Calculated properties

Within r2SCAN, orthorhombic Ru5Ir [Cmmm] (biaxially strained by -3% in the (001) plane) is found to have a calculated band-gap energy of 0.00 eV. Within PBEsol, FeRh2Ge [I4/mmm] (spins 120° spiral) is found to have a calculated band-gap energy of 0.00 eV. orthorhombic LiHTe [Pmc2_1] (biaxially strained by +1.5% in the (100) plane) was studied in HSE06@PBE, where its calculated band-gap energy equals 2.74 eV. orthorhombic SnCdCu2Se4 [Fmm2] was studied in HSE06, where its calculated band-gap energy equals 0.63 eV. Experimentally, SnCdCu2Se4 (I-42m) has a band gap of 0.9 eV. trigonal Al2PSb [P3m1] (in the Ga2PSb lattice) was studied in HSE12s, where its calculated band-gap energy equals 0.89 eV. PdSnSe4 [C2/m] (started as C2/m) was studied in HSE06, where its calculated band-gap energy equals 0.37 eV. rhombohedral Hg3Mg2SSe4 [R3m] was studied in r2SCAN, where its calculated band-gap energy equals 0.17 eV. Ba2YAgO4 [P4/mmm] (at 20 GPa) was studied in HSE06, where its calculated band-gap energy equals 2.55 eV. stannite-type CdCu2GeTe4 (+3% shear deformation between [110] and [001]) was studied in r2SCAN (remark: doubtful: the gap is so narrow that the bands may be crossed or inverted), where its calculated band-gap energy equals 0.08 eV. rhombohedral NiPtCa2O6 [R-3] was studied in AM05, where its calculated band-gap energy equals 0.15 eV. Within HSE06+D3, ZrPt2Se6 [C2/m] (+2.4% biaxial strain in the (001) plane) is found to have a calculated band-gap energy of 0.96 eV. Within rVV10, monoclinic C6H8O2 [C2/c] is found to have a calculated band-gap energy of 2.48 eV. Within HSE06, tetragonal Al4GaN5 [I4/m] (-4.5% axial strain along [100] at fixed cross-section) is found to have a calculated band-gap energy of 4.99 eV. VSnPtTe6 [Cm] was studied in LDA, where its calculated band-gap energy equals 0.00 eV. Within r2SCAN, hexagonal SnAl3IrY3Ge [P-6] (uniaxial [11-20] strain of -1.5%) is found to have a calculated band-gap energy of 0.00 eV. Within HSE06, monoclinic CdAuKSe2 [P2/c] is found to have a calculated band-gap energy of 2.60 eV. Within rVV10, orthorhombic MnNiO2F2 [Cmmm] (remark: not the ground state) is found to have a calculated band-gap energy of 0.00 eV. Within HSE06, cubic Pb3GeO [Pm-3m] (in the Pb3SiO lattice) is found to have a calculated band-gap energy of 0.00 eV. Within HSE06+D3(BJ), triclinic C6H8Al2O4 [P-1] (under 6 GPa pressure) is found to have a calculated band-gap energy of 3.34 eV. cubic MoRb4S4 [P-43m] was studied in HSEsol, where its calculated band-gap energy equals 1.45 eV. Within r2SCAN, tetragonal BiSF [P4/nmm] (in the YSF lattice) is found to have a calculated band-gap energy of 1.65 eV. Within HSE06, monoclinic Al5Zn2Ti [C2/m] (biaxially strained by +1% in the (010) plane) is found to have a calculated band-gap energy of 0.00 eV. monoclinic Ir2MnNd2 [C2/m] (in the La2MnIr2 lattice) was studied in PBEsol+DMFT (remark: 4f levels left out), where its calculated band-gap energy equals 0.00 eV. Within HSE06, Hg2SSe [Pmmn] is found to have a calculated band-gap energy of 0.00 eV. Within r2SCAN+D3(BJ), TiPt2S5Se [P3m1] (+2% biaxial strain in the (0001) plane) is found to have a calculated band-gap energy of 0.19 eV. Within HSE06, tetragonal AlPbRh4Sc2 [P4/mmm] is found to have a calculated band-gap energy of 0.00 eV. monoclinic CaCu2SiS3Se [Cm] was studied in PBEsol0, where its calculated band-gap energy equals 3.32 eV. monoclinic Pb2BaCs2Te4 [C2/m] was studied in PBEsol, where its calculated band-gap energy equals 0.81 eV. Within r2SCAN, NbMo2CrN4 [P3m1] (P3m1 order with 9% unlike pairs) is found to have a calculated band-gap energy of 0.00 eV. Within PBEsol+SOC, cubic Fe7Co [Fm-3m] is found to have a calculated band-gap energy of 0.00 eV. Within HSE06, cubic Ag3La3Sb4 [I-43d] (in the La3Au3Sb4 lattice) is found to have a calculated band-gap energy of 0.82 eV. monoclinic In2Zn2N2SO [Pm] was studied in r2SCAN, where its calculated band-gap energy equals 0.31 eV.